Q: What does GGA-PBE give for a neutral Hg vacancy in HgCdSeTe [R3m] (28-atom cell, from the pure elements) (remark: doubtful)?
A: The formation energy is 2.0 eV.

Experimentally, O2Si (amorphous) has an ionisation energy of 9.4 eV.
Q: What does HSEsol give for the (0001) surface plane of quartz (O2Si) [P3221] (9.2 Å film)?
A: The ionization potential is 9.7 eV.

Task: estimate the HSE result for a sheet of Mo4Te5Se3 (remark: doubtful: it includes the strain energy of another functional's geometry).
Answer: energy of mixing from MoSe2 and MoTe2 as such sheets 10.41 meV/atom

Q: What does PBE+D3(BJ) give for a nanosheet of monoclinic In2Sb2Se3Te3 [Cm] (1 layer)?
A: The mean distance to the nearest neighbour is 2.822 Å, the height between the outermost atoms is 7.134 Å, the lattice constant a is 4.125 Å and the lattice constant b is 7.029 Å.

Q: What does r2SCAN+rVV10 give for the Br_Te defect in tetragonal SiSnTe [P4/nmm] (1 in 8) (remark: doubtful)?
A: The substitution energy is -1.1 eV.

Q: What does r2SCAN+D3(BJ) give for monoclinic Bi3S2SbTe4 [Cm]?
A: The volume is 31 Å³ per atom.

Q: What does optB88-vdW give for a nanosheet of monoclinic GeO4Sn2Zn [Pm] (1 layer) (remark: doubtful)?
A: The mean electron effective mass is 3.81 electron masses.

Q: What does GGA-PBEsol give for an orthorhombic Ag2GeSiTi2(100) slab [Pmn21] (3.8 Å film)?
A: The surface energy is 1.5 J/m².

Task: estimate the r²SCAN result for cubic Cl6HfKRb [F-43m] (remark: doubtful).
Answer: mean electron effective mass 1.60 electron masses

Task: estimate the GGA-PBEsol result for the (100) surface of In2Al3As5 [I-4m2] (8.3 Å film).
Answer: calculated band gap 1.0 eV

Q: What does GGA-PBE give for Ta substituting for Nb in NbRu2Al [Fm-3m] (1 in 8) (remark: doubtful: it includes the strain energy of another functional's geometry)?
A: The substitution energy is -0.5 eV.

Task: estimate the GGA-PBEsol result for Au2AgPd5In2 [Pm].
Answer: density of states within about 0.4 eV of the Fermi level 0.460 states/eV per atom and energy of mixing from AuAg3In and AuPd3In in the R3m structure -39.09 meV/atom